First-principles data

Task: estimate the DFT-r2SCAN result for a (001) slab of YAP (yttrium orthoaluminate).
Answer: surface energy per unit area 1.81 J/m^2

Task: estimate the Boltzmann transport with scattering in proportion to the density of states (r2SCAN's bands fitted to HSE06's, with spin-orbit coupling) result for ZnMgCaAs2 (P3m1, No. 156) (temperature: 900, bands: hse06, doping: 20).
Answer: thermopower at 900 K for electron doping of 10²⁰ cm⁻³ in the DOS scattering model -117 μV K⁻¹ and p-type Seebeck coefficient S (10²⁰ cm⁻³, 900 K, DOS-proportional scattering) 143 μV K⁻¹

Q: What does DFT-r2SCAN give for Li2HfO3 (Cmmm)?
A: The net magnetic moment μ is 0.00 μ_B/atom.

Q: What does rev-vdW-DF2 give for Ba5OS4 (I4, No. 79)?
A: The calculated bandgap energy is 2.21 eV.